Computed values

Calculations on an O vacancy near the interface of SiO2 on the polar faces of 4H-SiC (model 3) (0.8 Å into the amorphous SiO2 from interface 1, the Si face, (0001), of 4H-SiC against SiO2, at a site bonded to 2 Si) with HSE (remark: one site in one model; the carrier is trapped on other atoms nearby) yield a total spin moment in charge state -1 of 1 Bohr magnetons, a d_min(Si–Si) across the vacancy, q = -1 of 2.36 Å and a largest Hirshfeld atomic magnetic moment, on Si, in charge state -1 of 0.34 Bohr magnetons.

With HSE, we obtain for gallium on the silicon site near the interface of SiO2 on polar-face GaN (a-SiO2/GaN(000-1) N-face, interface 2, 2.0 Å into the a-SiO2, site bonded to 1 N and 3 O) (remark: one site in one model) a total spin moment in charge state 0 of 1 Bohr magnetons, a shortest bond length of the Ga atom, to O, charge state 0 of 1.763 Å, an intrinsic atomic orbital charge, Ga atom, q = 0 of 1.18 e and a largest Hirshfeld atomic magnetic moment, on N, in charge state 0 of 0.73 Bohr magnetons.

Calculations on one Br atom on free-standing graphene with a divacancy whose 4 rim atoms each carry one H (at the transition state for passing through) with r²SCAN+rVV10 yield a M_tot (spin) of 0.00 Bohr magnetons.

With HSE, we obtain for H interstitial close to the Ge(001)/Al2O3 interface (0.0 Å into a-Al2O3 from interface 2, where Al2O3 meets the lower (001) face of Ge, +1 charge: 1 O neighbour(s), -1 charge: 1 Ge neighbour(s)) (remark: one site in one model) a total spin moment in charge state +1 of 0.00 Bohr magnetons, a shortest bond length of the H atom, to O, charge state +1 of 0.965 Å and an intrinsic atomic orbital charge, H atom, q = +1 of 0.38 e.

With HSE, we obtain for missing O atom with H added, near the boundary of amorphous HfO2 on amorphous SiO2 (model 2) (d_int = 1.0 Å (in a-HfO2, from interface #1)) (remark: one site in one model) a total spin moment in charge state +1 of 0.00 Bohr magnetons, a shortest bond length of the H atom, to Hf, charge state +1 of 2.125 Å and an intrinsic atomic orbital charge, H atom, q = +1 of -0.34 e.

With HSE, we obtain for P on Si's site with added H near the interface of HfO2/SiO2 on Si(001) (3.1 Å into the Si from interface 1, the upper (001) face of Si against SiO2) (remark: one site in one model; the passivant doesn't stay bonded at the defect) a total spin moment in charge state +2 of 0.00 Bohr magnetons.

Calculations on an N dangling bond (back-bonded to two Ga and one Al) with added F near the Al2O3/Al0.25Ga0.75N(0001) interface (1.3 Å inside Al0.25Ga0.75N from interface 2, Al2O3/Al0.25Ga0.75N on the (000-1) N face) with HSE (remark: one site in one model; the passivant doesn't stay bonded at the defect; the defect moves or rebonds away from this site) yield a total spin moment in charge state -1 of 1 Bohr magnetons, a shortest bond length of the F atom, to Al, charge state -1 of 1.903 Å, an intrinsic atomic orbital charge, F atom, q = -1 of -0.50 e and a largest Hirshfeld atomic magnetic moment, on N, in charge state -1 of 0.73 Bohr magnetons.

Calculations on a Si dangling bond (backed by two Si and one Ge) with added H near the interface of nitrided SiO2 on Si0.75Ge0.25(110) strained to Si (located in Si0.75Ge0.25, interface 1 at a distance of 0.7 Å) with HSE (remark: one site in one model) yield a total spin moment in charge state 0 of 0.00 Bohr magnetons.

With HSE, we obtain for O vacancy near the amorphous La2O3/amorphous HfO2 interface (distance to interface 2 = 2.2 Å, in a-HfO2, Hf coordination number 4) (remark: one site in one model) a total spin moment in charge state -1 of 1 Bohr magnetons, a d_min(Hf–Hf) across the vacancy, q = -1 of 3.21 Å and a largest Hirshfeld atomic magnetic moment, on Hf, in charge state -1 of 0.34 Bohr magnetons.

With HSE, we obtain for interstitial N near the interface of SiO2 on Si3N4 (5.6 Å into the amorphous SiO2 from interface 1, bonded to 1 O + 1 Si at charge 0, bonded to 1 O + 2 Si at charge -1) (remark: one site in one model) a total spin moment in charge state -1 of 0.00 Bohr magnetons, a shortest bond length of the N atom, to O, charge state -1 of 1.529 Å and an intrinsic atomic orbital charge, N atom, q = -1 of -0.78 e.

With HSE, we obtain for a V_O–F complex near the a-SiO2/β-Ga2O3(-201) interface (at a depth of 1.0 Å inside the β-Ga2O3, measured from interface 1) (remark: one site in one model) a total spin moment in charge state 0 of 1 Bohr magnetons, a shortest bond length of the F atom, to Ga, charge state 0 of 1.916 Å, an intrinsic atomic orbital charge, F atom, q = 0 of -0.45 e and a largest Hirshfeld atomic magnetic moment, on Ga, in charge state 0 of 0.53 Bohr magnetons.

With HSE, we obtain for an O vacancy–Cl complex in the interface region of Al2O3 on the As-terminated (001) surface of In0.5Ga0.5As (1.0 Å into the amorphous Al2O3 from interface 1, the upper (001) face of In0.5Ga0.5As terminated in arsenic, against Al2O3) (remark: one site in one model) a total spin moment in charge state +1 of 0.00 Bohr magnetons, a shortest bond length of the Cl atom, to Al, charge state +1 of 2.234 Å and an intrinsic atomic orbital charge, Cl atom, q = +1 of -0.12 e.

With HSE, we obtain for interstitial hydrogen close to the interface between pseudomorphic In0.5Ga0.5As and InP(001) (d = 7.0 Å from interface 1 into InP, 1 P bond(s) for q = +1, 1 In bond(s) for q = -1) (remark: one site in one model; its depth differs with its charge) a total spin moment in charge state +1 of 0.00 Bohr magnetons, a shortest bond length of the H atom, to P, charge state +1 of 1.417 Å and an intrinsic atomic orbital charge, H atom, q = +1 of -0.04 e.

Calculations on O interstitial near the o-Hf0.5Zr0.5O2(100)/a-SiO2 interface (depth 1.3 Å in amorphous SiO2 measured from interface 1, bonds to 1 O and 1 Si in the 0 charge state and to 1 Hf and 1 Si in the -2 state) with HSE (remark: one site in one model) yield a total spin moment in charge state 0 of 0.00 Bohr magnetons, a distance from the O atom to its nearest bonded neighbour, O, charge state 0 of 1.419 Å and an intrinsic atomic orbital charge, O atom, q = 0 of -0.45 e.

Calculations on Cl replacing a dangling-bond O with a single Al back bond near the interface between amorphous Al2O3 and monolayer MoS2 (d_int = 0.3 Å (in a-Al2O3, from interface #2)) with HSE06+D3(BJ) (remark: one site in one model) yield a total spin moment in charge state 0 of 0.00 Bohr magnetons, a shortest bond length of the Cl atom, to Al, charge state 0 of 2.110 Å and an intrinsic atomic orbital charge, Cl atom, q = 0 of -0.33 e.

With HSE, we obtain for interstitial H near the interface of SiO2 on the polar faces of Al0.25Ga0.75N (0.0 Å into the amorphous SiO2 from interface 2, the N face, (000-1), of Al0.25Ga0.75N against SiO2, bonded to 1 O at charge +1, bonded to 1 N at charge -1) (remark: one site in one model; the H stays a proton, with its electrons on the stack's own atoms) a total spin moment in charge state -1 of 0.00 Bohr magnetons, a shortest bond length of the H atom, to N, charge state -1 of 1.025 Å and an intrinsic atomic orbital charge, H atom, q = -1 of 0.33 e.

With HSE, we obtain for interstitial C near the interface of Al2O3 on 4H-SiC(0001) (3.1 Å into the amorphous Al2O3 from interface 1, the Si face, (0001), of 4H-SiC against Al2O3, bonded to 1 Al + 2 O at charge +2, bonded to 4 Al at charge -4) (remark: one site in one model; its depth differs with its charge) a total spin moment in charge state +2 of 0.00 Bohr magnetons, a shortest bond length of the C atom, to O, charge state +2 of 1.277 Å and an intrinsic atomic orbital charge, C atom, q = +2 of 0.30 e.

With HSE06+D3(BJ), we obtain for an O vacancy with 2 N in place of 2 O beside it near the interface of amorphous HfO2 on monolayer MoS2 (1.1 Å into the amorphous HfO2 from interface 1) (remark: one site in one model) a total spin moment in charge state 0 of 0.00 Bohr magnetons.

Calculations on O interstitial close to the Si(001)/SiO2 interface (7.0 Å into the Si from interface 1, bonded to 2 Si at charge 0) with HSE (remark: one site in one model) yield a total spin moment in charge state 0 of 0.00 Bohr magnetons, a shortest bond length of the O atom, to Si, charge state 0 of 1.616 Å and an intrinsic atomic orbital charge, O atom, q = 0 of -0.92 e.

With HSE, we obtain for near-interface In_Hf in an a-HfO2/a-InGa3Zn2O8 stack (distance to interface 2 = 5.7 Å, in a-HfO2, O coordination number 7) (remark: one site in one model) a total spin moment in charge state 0 of 1 Bohr magnetons, a shortest bond length of the In atom, to O, charge state 0 of 2.043 Å, an intrinsic atomic orbital charge, In atom, q = 0 of 1.19 e and a largest Hirshfeld atomic magnetic moment, on O, in charge state 0 of 0.66 Bohr magnetons.

Calculations on a single H atom on a freestanding 1H-WSe2 monolayer with one Se vacancy in the top surface (arriving from the lower side, at its landing site) with RPBE-D3(0) on r²SCAN+rVV10 geometries yield a M_tot (spin) of 1 Bohr magnetons.

With HSE, we obtain for C_O + H near the interface of amorphous Al2O3 on amorphous InGaZn4O7 (d_int = 0.3 Å (in a-Al2O3, from interface #1)) (remark: one site in one model; the passivant doesn't stay bonded at the defect) a total spin moment in charge state +6 of 1 Bohr magnetons and a largest Hirshfeld atomic magnetic moment, on C, in charge state +6 of 0.54 Bohr magnetons.

With HSE, we obtain for a regular Si-Si bond with added H and Cl near the interface of Si4O5N2 on Si(001) (1.0 Å into the Si from interface 1) (remark: one site in one model; the defect moves or rebonds away from this site) a total spin moment in charge state 0 of 0.00 Bohr magnetons.